Calculated properties

r²SCAN+rVV10 gives (La,Y):Hf$_{0.5}$Zr$_{0.5}$O$_{2}$, tetragonal P42/nmc, 3.12% La plus 3.12% Y cation-site substitution with compensating vacancies on 1.56% of O sites (zero external stress, random alloy modelled by one Hf$_{15}$Zr$_{15}$LaYO$_{63}$ SQS) (remark: the tetragonal cell is distorted, and is tetragonal only on average) a CN_eff(La) of 7.6, an average bond length of La of 2.468 Å, a CN_eff(Hf) of 6.5, an average bond length of Hf of 2.129 Å, a CN_eff(Zr) of 6.7 and an average bond length of Zr of 2.153 Å. r²SCAN+rVV10 predicts that polar o-ZrO$_{2}$ co-doped on the cation sublattice with La (12.5%) and Nb (12.5%) (zero external stress, random alloy modelled by one Zr$_{24}$La$_{4}$Nb$_{4}$O$_{64}$ SQS) (remark: the polar phase is strongly distorted) has a CN_eff(La) of 7.2, an average bond length of La of 2.400 Å, a CN_eff(Zr) of 6.3, an average bond length of Zr of 2.140 Å, a CN_eff(Nb) of 5.3 and an average bond length of Nb of 1.971 Å. r²SCAN+rVV10 gives La-doped tetragonal (P42/nmc) Hf$_{0.5}$Zr$_{0.5}$O$_{2}$ with La on 6.25% of cation sites and compensating vacancies on 1.56% of O sites (in-plane cell vectors of the polar phase's (111) plane scaled by -1% biaxial strain, own orientation of lowest energy, one special quasi-random Hf$_{15}$Zr$_{15}$La$_{2}$O$_{63}$ cell) (remark: the tetragonal cell is distorted, and is tetragonal only on average) a CN_eff(La) of 7.2, an average bond length of La of 2.431 Å, a CN_eff(Hf) of 6.4, an average bond length of Hf of 2.125 Å, a CN_eff(Zr) of 6.6 and an average bond length of Zr of 2.148 Å. r²SCAN+rVV10 predicts that polar o-Hf$_{0.5}$Zr$_{0.5}$O$_{2}$ co-doped on the cation sublattice with La (12.5%) and Ta (12.5%) (zero external stress, random alloy modelled by one Hf$_{12}$Zr$_{12}$La$_{4}$Ta$_{4}$O$_{64}$ SQS) (remark: the polar phase is strongly distorted) has a CN_eff(La) of 7.1, an average bond length of La of 2.394 Å, a CN_eff(Hf) of 6.3, an average bond length of Hf of 2.127 Å, a CN_eff(Zr) of 6.3 and an average bond length of Zr of 2.140 Å.